Simulation summary

crystal	case	theory	remark	surface energy [J/m²]
(100) surface of body-centred tetragonal (P42/mnm) GaN	with water at a chemical potential of -1.0 eV from a free molecule's energy at 0 K, lowest termination found	r2SCAN+rVV10	this method missed its lab check	0.34